According to hybrid DFT (HSE06), baddeleyite-type TiO₂ (+1.6% biaxial strain in the (001) plane) has a computed band gap of 3.67 eV. In the lab, unstrained TiO2 (phase not stated) shows a band gap of 3.2 eV.
At the PW91 level, Ba2PbGeF12 (C2/m) (-4.5% uniaxial strain along [010]) shows a computed band gap of 2.59 eV.